Simulation summary

Crystal  Space group  Case  Theory  Remark  Result
γ-TiAl  P4/mmm  -  r2SCAN+rVV10  -  electronic DOS in a window of about ±0.4 eV centered on the Fermi energy 0.804 states/eV per atom
SrRuIr2Ga4  R-3m  -  r2SCAN+SOC  -  electronic DOS in a window of about ±0.4 eV centered on the Fermi energy 0.365 states/eV per atom
Zr6NiSi5  Amm2  middle pair  DFT-HSE06  -  electronic DOS in a window of about ±0.4 eV centered on the Fermi energy 0.444 states/eV per atom
YAuSi  Cmc21  -  DFT-HSE06  -  electronic DOS in a window of about ±0.4 eV centered on the Fermi energy 0.340 states/eV per atom
Au4InSnSb2  I4/mmm  Pd substituting for Au (next to 2 In, 2 Sb and 2 Sn), 1 in 16  DFT-r2SCAN  doubtful  electronic DOS in a window of about ±0.4 eV centered on the Fermi energy 0.459 states/eV per atom
Nb3Ru5Co2Ag2  Pm  neutral Nb_Co (next to 1 Co, 4 Nb and 7 Ru), supercell of 24 atoms  DFT-r2SCAN  -  electronic DOS in a window of about ±0.4 eV centered on the Fermi energy 0.689 states/eV per atom; spin polarisation near the Fermi level -10.47 %; total spin magnetic moment of the cell 4.519 μ_B; largest single-site spin moment (m_max) 1.739 μ_B
Ta6VRu  I4/mmm  -  DFT-HSE06  -  electronic DOS in a window of about ±0.4 eV centered on the Fermi energy 0.783 states/eV per atom
CrRh2Sn  P4/mmm  -  DFT (LDA)  -  electronic DOS in a window of about ±0.4 eV centered on the Fermi energy 0.844 states/eV per atom; spin polarisation near the Fermi level 54.70 %; largest single-site spin moment (m_max) 3.022 μ_B
WOF3  -  two-dimensional (2D) nanosheet  N12  -  electronic DOS in a window of about ±0.4 eV centered on the Fermi energy 0.584 states/eV per atom
La3Co2Sn7  P2/m  neutral O_i, supercell of 24 atoms  TM  -  electronic DOS in a window of about ±0.4 eV centered on the Fermi energy 0.594 states/eV per atom
SrRh2Ga2  Cmme  -  DFT-PBEsol  -  electronic DOS in a window of about ±0.4 eV centered on the Fermi energy 0.409 states/eV per atom
Mg14YSn  P-6m2  neutral V_Mg (next to 10 Mg and 2 Y), supercell of 32 atoms  DFT-HSE06  -  electronic DOS in a window of about ±0.4 eV centered on the Fermi energy 0.442 states/eV per atom
AgGaAl5  P4/mmm  neutral Al_i, supercell of 28 atoms  DFT-HSE06  -  electronic DOS in a window of about ±0.4 eV centered on the Fermi energy 0.309 states/eV per atom
ZrCuSn  P63mc  neutral Cu vacancy, 36-atom cell  DFT (LDA)  -  electronic DOS in a window of about ±0.4 eV centered on the Fermi energy 0.423 states/eV per atom
TaSnSe2  P6_3/mmc  -  HISS  doubtful  electronic DOS in a window of about ±0.4 eV centered on the Fermi energy 0.311 states/eV per atom
Sc2IrAl  P4/mmm  neutral Sc vacancy, 32-atom cell  SCAN+rVV10  -  electronic DOS in a window of about ±0.4 eV centered on the Fermi energy 0.471 states/eV per atom
LaAgIn5  P4/mmm  Sr substituting for La, 1 in 4  OFR2  -  electronic DOS in a window of about ±0.4 eV centered on the Fermi energy 0.454 states/eV per atom
CaMg6La  P-6m2  neutral V_Ca, supercell of 48 atoms  r2SCAN-L  -  electronic DOS in a window of about ±0.4 eV centered on the Fermi energy 0.716 states/eV per atom
SrMg11Pt  P-1  neutral Pt_Mg (next to 8 Mg and 2 Pt), supercell of 26 atoms  DFT-HSE06  -  electronic DOS in a window of about ±0.4 eV centered on the Fermi energy 0.423 states/eV per atom
Sc2CoAl8  P4/mmm  Ti_Sc, 1 in every 8 substituted  DFT-r2SCAN  -  electronic DOS in a window of about ±0.4 eV centered on the Fermi energy 0.313 states/eV per atom
Ni3AgAl4  P4/mmm  neutral Ni_Ag, supercell of 32 atoms  DFT-HSE06  -  electronic DOS in a window of about ±0.4 eV centered on the Fermi energy 0.282 states/eV per atom
BaRuO3  P6_3mc  -  DFT-PBEsol  -  electronic DOS in a window of about ±0.4 eV centered on the Fermi energy 0.575 states/eV per atom
VW4CrN6  P3m1  Cu_Cr, 1 in every 4 substituted  DFT-r2SCAN  -  electronic DOS in a window of about ±0.4 eV centered on the Fermi energy 0.353 states/eV per atom; spin polarisation near the Fermi level 14.72 %; total spin magnetic moment of the cell 8.521 μ_B; largest single-site spin moment (m_max) 2.376 μ_B
Cu2ZnAl2  P2/c  Mg_Zn, 1 in every 6 substituted  DFT-r2SCAN  -  electronic DOS in a window of about ±0.4 eV centered on the Fermi energy 0.228 states/eV per atom
gamma2-Mn5Al8  R3m  vanadium incorporated on the aluminum sublattice (next to 9 Al and 3 Mn), 1 in every 16 substituted  r2SCAN+rVV10  doubtful  electronic DOS in a window of about ±0.4 eV centered on the Fermi energy 0.465 states/eV per atom; spin polarisation near the Fermi level -14.64 %; total spin magnetic moment of the cell 27.24 μ_B; largest single-site spin moment (m_max) 3.402 μ_B
VSn3S6Se2  P2/m  -  rVV10  -  electronic DOS in a window of about ±0.4 eV centered on the Fermi energy 0.389 states/eV per atom; spin polarisation near the Fermi level 46.21 %; largest single-site spin moment (m_max) 0.848 μ_B
BaSi2  R-3m  La_Ba, 1 in every 8 substituted  PBEsol+D3(BJ)  doubtful  electronic DOS in a window of about ±0.4 eV centered on the Fermi energy 0.330 states/eV per atom
In2Ga2PSb3  R-3m  -  DFT (LDA)  -  electronic DOS in a window of about ±0.4 eV centered on the Fermi energy 0.509 states/eV per atom
CoNi2Cu3Al6  Cmmm  neutral V_Al (14-fold site), supercell of 24 atoms  DFT-HSE06  -  electronic DOS in a window of about ±0.4 eV centered on the Fermi energy 0.259 states/eV per atom; spin polarisation near the Fermi level -9.69 %; total spin magnetic moment of the cell 2.945 μ_B; largest single-site spin moment (m_max) 1.520 μ_B
NbRhCu4  F-43m  -  SG4  -  electronic DOS in a window of about ±0.4 eV centered on the Fermi energy 0.411 states/eV per atom
Mg2Rh4SnGe  P4/mmm  neutral O interstitial, 32-atom cell  OFR2  -  electronic DOS in a window of about ±0.4 eV centered on the Fermi energy 0.342 states/eV per atom
TiTaN  P3m1  Zr_Ti, x_Zr = 25%  DFT-HSE06  -  electronic DOS in a window of about ±0.4 eV centered on the Fermi energy 0.242 states/eV per atom